{"formula": "RhPt2Zn", "sg": "Cmmm", "case": "(001) in-plane biaxial strain of -4.5%, no out-of-plane cell relaxation", "xc": "HSEsol", "lowest ω_opt(Γ) (< 0 if imaginary) [1/cm]": 85.72}
{"formula": "AuO", "sg": "P42/mmc", "xc": "vdW-DF", "lowest ω_opt(Γ) (< 0 if imaginary) [1/cm]": 95.67}
{"formula": "Cs2MgI2Cl2", "sg": "I4/mmm", "case": "-0.75% uniaxial strain along [100]", "xc": "r2SCAN", "lowest ω_opt(Γ) (< 0 if imaginary) [1/cm]": 36.85, "orientationally averaged electronic relative permittivity ε_r,∞": 2.991, "orientationally averaged refractive index in the long-wavelength limit": 1.729}
{"formula": "BaSr2O3", "sg": "Immm", "xc": "PBEsol", "lowest ω_opt(Γ) (< 0 if imaginary) [1/cm]": 74.15, "orientationally averaged electronic relative permittivity ε_r,∞": 4.043, "orientationally averaged refractive index in the long-wavelength limit": 2.011}